First-principles data

* bare (110) face of molybdenum, reaction MoO2Cl2 → MoO2Cl* + Cl* at a full inhibitor layer of benzoic acid (bound by PhCOOH → C7H5O2* + ½ H2; 2.0 per nm²), less one molecule per cell,, 1.54 nm² surface unit cell, gas-phase pressure of 10 Pa: transition-state theory on optB88-vdW//r2SCAN+rVV10 (remark: not checked against measurements; the product can fall back, so it assumes a further step that takes 1 s; with estimated vibrations) log10 of the net rate per site in s⁻¹ at 250 °C, for this reaction in the absence of competing ones 0.0, log10 of the net rate per site in s⁻¹ at 400 °C, for this reaction in the absence of competing ones 0.0, log10 of the net rate per site in s⁻¹ at 550 °C, for this reaction in the absence of competing ones 0.0
* bare (111) face of copper, reaction Ru(PhEt)(Et-chd) → Ru(PhEt)* + Et-chd* (Ru(PhEt)(Et-chd) = (1-ethyl-1,4-cyclohexadiene)(ethylbenzene)ruthenium), 1.48 nm² surface unit cell, gas-phase pressure of 10 Pa: transition-state theory on r2SCAN+rVV10 (remark: this method missed its lab check on sticking probabilities; a by-product's leaving isn't counted; a higher saddle may lie on the way; its electronic state is in doubt; the path was followed in a higher electronic state; the product can fall back, so it assumes a further step that takes 1 s; the saddle covers only part of the step; the saddle may be that of another motion) log10 of the net rate per site in s⁻¹ at 150 °C, for this reaction in the absence of competing ones 2.7, log10 of the net rate per site in s⁻¹ at 250 °C, for this reaction in the absence of competing ones 3.2, log10 of the net rate per site in s⁻¹ at 350 °C, for this reaction in the absence of competing ones 2.7, log10 of the net rate per site in s⁻¹ at 450 °C, for this reaction in the absence of competing ones 1.1
* Si(100)-(2×1), with one H on each dimer atom, carrying the product of Mo(MeCp)(CO)2(NO) → Mo(MeCp)(CO)(NO)* + CO, reaction MoH(MeCp)(CO)(NO)* + H2 → MoH2(CO)(NO)* + MeCpH, in-plane cell area 1.18 nm²: ωB97M-V//r2SCAN+rVV10 (remark: not checked against measurements) net reaction energy with reactants and products at infinite separation 3.16 eV, reaction energy from the separated reactants to the separated products, with the surface annealed 2.30 eV
* amorphous Si3N4 with 4.3 NH2 and 4.3 NH per nm², carrying the product of Ru(PhEt)(Et-chd) → Ru(PhEt)* + Et-chd, reaction Ru(PhEt)* + H2 → Ru(PhEt)(H2) (which leaves the surface, with the co-reactant's H-H bond parted), in-plane cell area 1.16 nm²: HSE06-D3(BJ)//r2SCAN+rVV10 (remark: not checked against measurements; its edge-sharing tetrahedra may be unusually reactive; one patch of a glass that a learned potential made; the precursor's own reaction is doubtful; the reference surface relaxed to a lower form; the slab has a lower form; the surface rearranged as it relaxed) reaction energy with the products still adsorbed, referenced to the separated reactants -0.31 eV